{"formula": "monoclinic AlMg2BaSb3", "sg": "C2/m, no. 12", "xc": "r2SCAN+rVV10", "bulk elastic modulus [GPa]": 36}
{"formula": "cubic AgCa3O", "sg": "Pm-3m, no. 221", "xc": "r²SCAN", "shear modulus [GPa]": 28, "Young's modulus [GPa]": 72}
{"formula": "Mg2Ta5C6", "sg": "R-3m", "xc": "r²SCAN", "shear modulus [GPa]": 104, "Young's modulus [GPa]": 264}
{"formula": "monoclinic Mg2As2O7", "sg": "P21/c, no. 14", "xc": "r²SCAN", "shear modulus [GPa]": 62, "Young's modulus [GPa]": 152}